DFT results

Calculations on SnNiSc in Pnma with DFT (r2SCAN) yield a density of states at the Fermi level of 0.45 per eV per atom.
Calculations on Ca4ScS5 in I4/mmm with DFT (r2SCAN) yield a density of states at the Fermi level of 0.20 per eV per atom.
With DFT (r2SCAN), we obtain for Ga2Pt9W in P4/mmm a density of states at the Fermi level of 0.48 per eV per atom.
With DFT (r2SCAN), we obtain for Pt2Pd3Fe2 in Cmmm a density of states at the Fermi level of 0.63 per eV per atom.
With DFT (r2SCAN), we obtain for Cu2Rh5SiB2 in P4/mbm a density of states at the Fermi level of 0.39 per eV per atom.
Calculations on NpZn2Ba3O9 in P-3m1 with DFT (r2SCAN) yield a density of states at the Fermi level of 0.13 per eV per atom.
With DFT (r2SCAN), we obtain for La2Pd6Sn in P-3m1 a density of states at the Fermi level of 0.69 per eV per atom.
With DFT (r2SCAN), we obtain for In3AuPd4 in P4/mmm a density of states at the Fermi level of 0.35 per eV per atom.
With r2SCAN+rVV10, we obtain for La8GeP5 in I-4 a density of states at the Fermi level of 0.95 per eV per atom.
Calculations on ZrTaNi in Fmmm with DFT (r2SCAN) yield a density of states at the Fermi level of 0.77 per eV per atom.
With DFT (r2SCAN), we obtain for Cu2Gd4O in I4/mmm a density of states at the Fermi level of 0.85 per eV per atom.
With DFT (r2SCAN), we obtain for GaPdMgSr in R3m a density of states at the Fermi level of 0.43 per eV per atom.
Calculations on Zn2Pd2CaSr in P-3m1 with DFT (r2SCAN) yield a density of states at the Fermi level of 0.37 per eV per atom.
Calculations on GaPdAu2 in Fmmm with DFT (r2SCAN) yield a density of states at the Fermi level of 0.31 per eV per atom.
Calculations on Ba4SI4 in C2/m with r2SCAN+rVV10 yield a density of states at the Fermi level of 0.52 per eV per atom.
With DFT (r2SCAN), we obtain for Pt3Ni3Cr2 in Pmmm a density of states at the Fermi level of 1.13 per eV per atom.
With DFT (r2SCAN), we obtain for Ni6LaAs4 in P-6m2 a density of states at the Fermi level of 0.46 per eV per atom.
Calculations on CuPtAsS2 in Cmc21 with DFT (r2SCAN) yield a density of states at the Fermi level of 0.036 per eV per atom.
Calculations on ZnIrRhFe in F-43m with DFT (r2SCAN) yield a density of states at the Fermi level of 0.32 per eV per atom.
Calculations on Ir4RuNb5 in P4/mmm with DFT (r2SCAN) yield a density of states at the Fermi level of 0.84 per eV per atom.
With DFT (r2SCAN), we obtain for L12 Ru3Nb a density of states at the Fermi level of 1.03 per eV per atom.
Calculations on Mn5MoTa6 in Cmmm with DFT (r2SCAN) yield a density of states at the Fermi level of 0.45 per eV per atom.
With DFT (r2SCAN), we obtain for AuRhTa in Imm2 a density of states at the Fermi level of 0.41 per eV per atom.
With DFT (r2SCAN), we obtain for NbTi2N in R-3m a density of states at the Fermi level of 0.74 per eV per atom.
Calculations on Pd3La2As in Fmmm with DFT (r2SCAN) yield a density of states at the Fermi level of 0.32 per eV per atom.
With DFT (r2SCAN), we obtain for Mn7SrN10 in Pc a density of states at the Fermi level of 0.17 per eV per atom.
Calculations on OsRaO3 in P6_3/mmc with DFT (r2SCAN) yield a density of states at the Fermi level of 0.24 per eV per atom.
With DFT (r2SCAN), we obtain for La3IrGa3Ge2 in P-62m a density of states at the Fermi level of 0.30 per eV per atom.
With DFT (r2SCAN), we obtain for NiScY in C2/m a density of states at the Fermi level of 0.81 per eV per atom.
Calculations on Ir2EuB2 in Fddd with DFT (r2SCAN) yield a density of states at the Fermi level of 0.36 per eV per atom.
With DFT (r2SCAN), we obtain for GaNb2Ti3 in P-3m1 a density of states at the Fermi level of 0.58 per eV per atom.
Calculations on NiMg2Ge2 in C2/m with DFT (r2SCAN) yield a density of states at the Fermi level of 0.31 per eV per atom.